First-principles data

r2SCAN+rVV10 run on magnesium zinc fluoride MgZn₂F₆ (No. 162) (remark: or more) finished: energy of the next band above the CBM at the same k-point, relative to the CBM = 5.00 eV, minimum interband spacing to the next-higher band over near-edge electron states = 5.00 eV